HSEsol predicts that rhombohedral Ge7Sb (R3m) (remark: doubtful: the cell and its end members may not have kept one structure) has a ΔE_mix vs. R-3m Sb and R-3m Ge of 53.68 meV/atom.